## cadmoselite (cadmium selenide)
perturbation theory (r2SCAN) results
AMSET input high-frequency relative permittivity: 6.4

## Bi₂TeSe₅ in Cmcm, #63
r2SCAN+D4 results
volumetric mass density: 5.76 g/cm^3
energy relative to the most stable decomposition products: 131 meV atom⁻¹
density of states at the Fermi energy: 0.05 per eV per atom

## tetragonal pentavanadium trisilicide, (211) surface
r2SCAN meta-GGA results
workfunction: 4.50 eV

## Ga₃RhCa₃ in Imm2, #44, spin-orbit: if heavy
r2SCAN meta-GGA results
logarithmic average phonon frequency ω_log in r2SCAN, including any spin-orbit correction: 11.0 meV
r2SCAN London penetration depth λL in the clean limit, including any SOC correction: 64 nm
coherence length ξ of the defect-free superconductor from r2SCAN, with any correction for spin-orbit interaction: 1040 nm
λ × mean-squared phonon energy: 87.9 meV²